formula & symmetry & functional & remark & electronic density of states near the Fermi level (within about 0.4 eV) [states/eV per atom] & maximum local spin moment [μ_B] & largest single-atom μ$_{orb}$ (magnitude) [μ_B] \\
\hline
MnCo$_{2}$Al$_{3}$ & Cmmm & PBEsol+SOC & not the ground state & 0.858 & 2.050 & 0.056 \\